DFT results

crystal	case	method	remark	average Born effective charge of Ga along the a axis [e]	average Z*_bb(Ga) [e]	mean Z*_cc(Ga) [e]	average Born effective charge of O along the a axis [e]	average Z*_bb(O) [e]	mean Z*_cc(O) [e]
rock-salt MgO with 1 Ga for Mg and 1 Li for Mg in 16 formula units	lowest arrangement found, stress-free, space group I4/mmm, pseudocubic axes a ≤ b ≤ c	PBEsol on r²SCAN+rVV10 geometries	not checked against measurements	3.03	3.03	2.87	-1.98	-1.98	-1.97